Computed values

Within r²SCAN, a Zn atom (bonded to 4 O; 2.83 Å from the defect) at interstitial H (charge -1; as a hydroxyl; nearest metals Ga at 2.5 Å, In at 2.6 Å, Zn at 2.8 Å, Zn at 2.9 Å and In at 3.1 Å) in InGaZnO$_4$ (amorphous) (remark: not checked against measurements; a learned potential made the glass; it may ionize in a larger cell; metals trap two of the electrons, and in HSE06 such forms are almost never as stable as charge +1; without the cell's charged background, about 0.2 eV higher per unit of positive charge; with the core hole its sign may differ) is found to have an initial-state ΔBE(Zn 1s) vs. the Zn mean in the defect-free film of -0.33 eV and a Zn 1s BE shift (initial state only, same atom, defective minus pristine) of 0.19 eV.